DFT results

Crystal & Symmetry & System & Functional & Remark & Result \\
\hline
Au4InSn2Sb & I4/mmm & - & rVV10 & - & volume 24.8 Å³/atom \\
Zr$_{3}$Pt$_{2}$NiGe$_{3}$ (zirconium platinum nickel germanide) & P3m1 & -1% biaxial strain in the (11-20) plane & HSE & - & lattice parameter a 4.261 Å; unit-cell edge length c 10.38 Å; density 9.481 g/cm3; mean nearest-neighbour distance 2.562 Å; shortest center-to-vertex distance in the Pt coordination polyhedron 2.611 Å; d$_{max}$ from Pt to its first coordination shell 2.660 Å \\
Ti3NbAl12 & Im-3m & - & OFR2 & - & optical reflectance for 589 nm light 49.15 %; index of refraction n for 589 nm light 3.058; extinction coefficient at 589 nm 2.754; index of refraction n for 193 nm light 0.985; extinction coefficient at 193 nm 3.253 \\
YSc2Au3 & P4/mmm & - & LAK & - & E$_{f}$ -0.80 eV/atom \\
C$_{4}$H$_{12}$Br$_{6}$O$_{4}$Ta$_{2}$ & P$\bar{1}$ & -1.5% biaxial strain in the (001) plane & SevenNet-l3i5+D3(BJ) (machine-learned potential) & doubtful: it relaxed to a cell whose proportions differ from the given one's by over 8% & E$_{strained}$ − E$_{unstrained}$ 0.644 meV/atom; mean in-plane normal stress in the tension-positive convention -0.490 GPa \\
ordered TaW$_{0.5}$Mo$_{0.5}$N$_{2}$ & P3m1 & - & GGA-PBEsol & - & volume 10.3 Å³/atom \\
Fe3Mn3Pt2Ni2 & Pm & - & GGA-PBEsol & - & theoretical band gap 0.00 eV \\
YbI2 & Pnnm & - & r²SCANh & 4f levels left out & theoretical lowest direct bandgap 4.716 eV; median of the energy distribution of optical transitions 8.022 eV \\
BiInNa2I6 & R3, rhombohedral & - & M05 & - & theoretical lowest direct bandgap 3.202 eV \\
Fe3Pt2Pd3 & P-4m2 & - & EAM (force field) & - & volume 13.4 Å³/atom \\
Pb2ZnS3 & I4/mmm & - & r²SCAN & - & average electron effective mass 0.23 mₑ \\
CaCu2Sn2 & P4/nmm & - & revTPSS & - & N(E) within ~0.2 eV of E$_{F}$ 0.407 states/eV per atom \\
RbCrTeO6 & P312 & at 5 GPa & WC & - & largest atomic spin magnetic moment 0.949 μB \\
ordered ZnS$_{0.5}$Se$_{0.5}$ & R3m & - & WC & - & theoretical band gap 1.30 eV \\
Y-Fe-Mg compound Y$_{3}$FeMg$_{5}$ & P$\bar{6}$2m & on the lattice of Y3FeIn5 & GGA-PBEsol & - & net magnetization 0.30 μ_B/atom \\
Y$_{5}$Ge$_{2}$O$_{12}$ & C2/m & - & r²SCAN & - & lattice parameter a 12.24 Å; unit cell dimension b 5.731 Å; unit-cell edge length c 7.203 Å; density 5.376 g/cm3; mean nearest-neighbour distance 2.078 Å; β (conventional cell) 107.1 ° \\